Sr2CuNi3Sb4 [C222], Pt substituting for Ni (5-fold site), 1 in 9 by HSE06 → electronic DOS in a window of about ±0.4 eV centered on the Fermi energy 0.377 states/eV per atom
SrLaVO₄ [Cmcm, #63] by PBEsol → electronic DOS in a window of about ±0.4 eV centered on the Fermi energy 0.335 states/eV per atom, spin polarization near E_F 53.74 %, largest local spin magnetic moment μ_spin 1.270 μB